DFT results

At the ωB97M-V/C-PCM//B3LYP-D4 level, Ga-N bond breaking by HF(aq) plus H₃O⁺(aq) in GaN modeled as a Ga(OH)F(H₂O)-NHGa(OH)₂(H₂O) cluster (3 further explicit waters, etchant at 1 mol/L, its parts already together, a path on which the metal first binds the new group) (remark: this method missed its lab check; in ωB97M-V/SMD it lies below a neighboring minimum, so is no barrier from that side; includes the metal's uptake of water; the metal may hold too few waters; forms with a further bridge, which can be much lower, were left out) shows a first transition-state free energy referenced to the reactants at infinite separation (gallium–fluorine bond formation, 25 °C) of -48.8 kJ mol⁻¹.
At the PBE0-D3(BJ)/SMD//B3LYP-D4 level, the aqueous cleavage of the Si-Si bond of SiF3-SiH(SiH3)2 (a cluster model of silicon) by F⁻ (3 further explicit waters, etchant at 1 mol/L, associative path) (remark: this method missed its lab check; no saddle was found, so a constrained structure stands in for it) shows a first transition-state free energy referenced to the reactants at infinite separation (silicon–fluorine bond formation, 25 °C) of 35.4 kJ mol⁻¹.